First-principles data

When the reaction Ru(acac)2(CO)2 → Ru(acac)(CO)2* + acac* (Ru(acac)2(CO)2 = bis(acetylacetonato)dicarbonylruthenium) on bare TiN(100) slab (supercell area 1.78 nm², p_gas = 10 Pa) is calculated with transition-state theory on optB88-vdW//r2SCAN+rVV10 (remark: r2SCAN+rVV10 missed its lab check on sticking probabilities; from a constrained structure, not a true saddle; the adsorbed molecule has a nearly broken bond; with estimated vibrations), the log10(k/s⁻¹) from the adsorbed state at 250 °C is -21.8.
We ran transition-state theory on rev-vdW-DF2//r2SCAN+rVV10 on the reaction O-H* + Ru(tmm)(CO)3 → O-Ru(CO)3(tmm·H)* (Ru(tmm)(CO)3 = tricarbonyl(trimethylenemethane)ruthenium) at a full inhibitor layer of butylphosphonic acid (bound by BuPO3H2 + OH* → PC4H10O3* + H2O; 3.8 per nm²), less one molecule per cell, on model Ru native oxide: disordered RuO2 overlayer on Ru(0001), 3.8 OH per nm² (supercell area 1.57 nm², p_gas = 10 Pa) (remark: not checked against measurements; a surface atom is drawn up, over an unknown barrier; from a constrained structure, not a true saddle; its electronic state is in doubt; one patch of a glass that a learned potential made; the reference layer relaxed to a lower form; with estimated vibrations) and found that its log10(k/s⁻¹) from the adsorbed state at 250 °C is -21.2.
We ran transition-state theory on optB88-vdW//r2SCAN+rVV10 on the reaction [C6H6N]* + Ru(dmpd)2 → dmpd* + [C6H6N]Ru(dmpd) (Ru(dmpd)2 = bis(2,4-dimethylpentadienyl)ruthenium) at a full inhibitor layer of aniline (bound by aniline → C6H6N* + ½ H2; 5.4 per nm²) on bare Cu(111) slab (supercell area 1.48 nm², p_gas = 10 Pa) (remark: not checked against measurements; a surface atom is drawn up, over an unknown barrier; an inhibitor lifts off the surface, over an unknown barrier; from a constrained structure, not a true saddle; with estimated vibrations) and found that its log10(k/s⁻¹) from the adsorbed state at 250 °C is -13.4.
When the reaction O-H* + HfCl4 → O-HfCl3* + HCl at a full inhibitor layer of butyltrihydroxysilane (bound by Si(nBu)(OH)3 + OH* → SiC4H11O3* + H2O; 4.2 per nm²) on amorphous HfO2 with 6.7×10¹⁴ OH/cm² (supercell area 1.19 nm², p_gas = 10 Pa) is calculated with transition-state theory on rev-vdW-DF2//r2SCAN+rVV10 (remark: not checked against measurements; an unconfirmed saddle; one patch of a glass that a learned potential made; other bonds change too; the reference layer relaxed to a lower form; with estimated vibrations), the log10(k/s⁻¹) from the adsorbed state at 250 °C is 0.1.
We ran transition-state theory on optB88-vdW//r2SCAN+rVV10 on the reaction Ru(tmm)(CO)3 → Ru(tmm)(CO)3* (between the inhibitors; Ru(tmm)(CO)3 = tricarbonyl(trimethylenemethane)ruthenium) at a full inhibitor layer of (3-aminopropyl)triethoxysilane (bound by APTES → SiC9H22NO3* + ½ H2; 1.3 per nm²) on bare Ru(0001) slab (supercell area 1.57 nm², p_gas = 10 Pa) (remark: not checked against measurements; from a constrained structure, not a true saddle; the top may be a constrained point on the way into the layer; with estimated vibrations) and found that its log10(k/s⁻¹) from the adsorbed state at 250 °C is 7.1.
When the reaction HfCl4 → HfCl3* + Cl* at a full inhibitor layer of phenylphosphonic acid (bound by PhPO3H2 → PC6H6O3* + ½ H2; 2.0 per nm²) on bare W(110) slab (supercell area 1.48 nm², p_gas = 10 Pa) is calculated with transition-state theory on rev-vdW-DF2//r2SCAN+rVV10 (remark: not checked against measurements; with estimated vibrations), the log10(k/s⁻¹) from the adsorbed state at 250 °C is 6.2.
We ran transition-state theory on optB88-vdW//r2SCAN+rVV10 on the reaction Ge-H* + Si3H8 → Ge-SiH3* + SiH3(SiH3) on Si0.5Ge0.5(100)(2×1) at 1 ML H coverage (one H on each dimer atom) (supercell area 1.22 nm², p_gas = 10 Pa) (remark: r2SCAN+rVV10 missed its lab check on sticking probabilities; one random arrangement of the alloy; with estimated vibrations) and found that its log10(k/s⁻¹) from the adsorbed state at 250 °C is -8.2.
We ran transition-state theory on HSE06-D3(BJ)//r2SCAN+rVV10 on the reaction O-[C3H9Si]* + Y(MeCp)3 → O-Y(MeCp)2* + [C3H9Si]MeCp (Y(MeCp)3 = tris(methylcyclopentadienyl)yttrium) at a full inhibitor layer of (dimethylamino)trimethylsilane (bound by SiMe3(NMe2) + H* → SiC3H9* + C2H7N; 2.8 per nm²), less one molecule per cell, on amorphous SiO2 with 4.1×10¹⁴ OH/cm² (supercell area 1.45 nm², p_gas = 10 Pa) (remark: not checked against measurements; a higher saddle may lie on the way; from a constrained structure, not a true saddle; one patch of a glass that a learned potential made; the slab has a lower form; with estimated vibrations) and found that its log10(k/s⁻¹) from the adsorbed state at 250 °C is -23.4.
We ran transition-state theory on rev-vdW-DF2//r2SCAN+rVV10 on the reaction [C4H7O]* + MoCl5 → Cl* + [C4H7O]MoCl4* at a full inhibitor layer of butanal (bound by butanal → C4H7O* + ½ H2; 5.4 per nm²) on bare Pt(111) slab (supercell area 1.67 nm², p_gas = 10 Pa) (remark: not checked against measurements; an unconfirmed saddle; the adsorbed precursor is ionized, so this holds only at about one per cell; the reference layer relaxed to a lower form; with estimated vibrations) and found that its log10(k/s⁻¹) from the adsorbed state at 400 °C is -4.5.
When the reaction [C2H3O2]* + MoCp2H2 → H* + [C2H3O2]MoH(C5H5)2 (MoCp2H2 = bis(cyclopentadienyl)dihydridomolybdenum) at a full inhibitor layer of acetic acid (bound by AcOH + NH2* → C2H3O2* + NH3; 4.3 per nm²) on amorphous Si3N4 with 4.3×10¹⁴ cm⁻² NH2 and 4.3×10¹⁴ cm⁻² NH (supercell area 1.16 nm², p_gas = 10 Pa) is calculated with transition-state theory on optB88-vdW//r2SCAN+rVV10 (remark: not checked against measurements; its edge-sharing tetrahedra may be unusually reactive; one patch of a glass that a learned potential made; the slab has a lower form; with estimated vibrations), the log10(k/s⁻¹) from the adsorbed state at 250 °C is -18.6.
We ran transition-state theory on optB88-vdW//r2SCAN+rVV10 on the reaction O-[C3H9Si]* + HfCl4 → O-HfCl3* + [C3H9Si]Cl at a full inhibitor layer of (dimethylamino)trimethylsilane (bound by SiMe3(NMe2) + H* → SiC3H9* + C2H7N; 2.8 per nm²), less one molecule per cell, on hydroxylated wurtzite ZnO(0001), with 5.6 bridging OH per nm² (1.44 nm² cell, gas at 10 Pa) (remark: not checked against measurements; an unconfirmed saddle; the polar slab has an unscreened field; with estimated vibrations) and found that its log10(k/s⁻¹) from the adsorbed state at 250 °C is -10.4.
When the reaction O-H* + Ru(EtCp)(dmpd) → O-Ru(dmpd)* + EtCpH (Ru(EtCp)(dmpd) = (2,4-dimethylpentadienyl)(ethylcyclopentadienyl)ruthenium) on amorphous TiO2 with 4.1×10¹⁴ OH/cm² (supercell area 1.46 nm², p_gas = 10 Pa) is calculated with transition-state theory on HSE06-D3(BJ)//r2SCAN+rVV10 (remark: r2SCAN+rVV10 missed its lab check on sticking probabilities; one patch of a glass that a learned potential made), the log10(k/s⁻¹) from the adsorbed state at 250 °C is -5.5.
When the reaction Ru(chd)(CO)2* + H2 → Ru(chd)(CO)(H2)* + CO on amorphous Ta2O5 with 4.7 OH per nm², carrying the product of Ru(chd)(CO)3 → Ru(chd)(CO)2* + CO (1.27 nm² cell, gas at 10 Pa) is calculated with transition-state theory on ωB97M-V//r2SCAN+rVV10 (remark: not checked against measurements; one patch of a glass that a learned potential made; the ligand could probably leave far faster unaided; the precursor's own reaction is doubtful; the slab has a lower form; with estimated vibrations), the log10(k/s⁻¹) from the adsorbed state at 250 °C is -2.8.
When the reaction MoO2Cl2 → MoO2Cl* + Cl* at a full inhibitor layer of pinacolborane (bound by HBpin → BC6H12O2* + ½ H2; 2.6 per nm²) on bare Mo(110) slab (supercell area 1.54 nm², p_gas = 10 Pa) is calculated with transition-state theory on optB88-vdW//r2SCAN+rVV10 (remark: not checked against measurements; from a constrained structure, not a true saddle; its electronic state is in doubt; the adsorbed precursor is ionized, so this holds only at about one per cell; the top may be a constrained point on the way into the layer; with estimated vibrations), the log10(k/s⁻¹) from the adsorbed state at 400 °C is 0.9.
We ran transition-state theory on HSE06-D3(BJ)//r2SCAN+rVV10 on the reaction SiCl4 → SiCl3* + Cl* on bare Ge(100) slab with buckled Ge–Ge dimers in p(2×2) periodicity (supercell area 1.28 nm², p_gas = 10 Pa) (remark: r2SCAN+rVV10 missed its lab check on sticking probabilities; a lower path may exist) and found that its log10(k/s⁻¹) from the adsorbed state at 250 °C is 7.3, its log10 of the back-reaction rate constant in s⁻¹ at 250 °C is -5.2 and its log10 of the reaction probability per surface collision at 250 °C is -3.2.
When the reaction [C6H5FN]* + MoCl5 → Cl* + [C6H5FN]MoCl4 at a full inhibitor layer of FC6H4NH2 (bound by FC6H4NH2 + OH* → C6H5NF* + H2O; 3.6 per nm²), less one molecule per cell, on amorphous Al2O3 with 7.2×10¹⁴ OH/cm² (supercell area 1.11 nm², p_gas = 10 Pa) is calculated with transition-state theory on optB88-vdW//r2SCAN+rVV10 (remark: not checked against measurements; from a constrained structure, not a true saddle; one patch of a glass that a learned potential made; the products lie above the transition state; the slab has a lower form; with estimated vibrations), the log10(k/s⁻¹) from the adsorbed state at 400 °C is 5.5.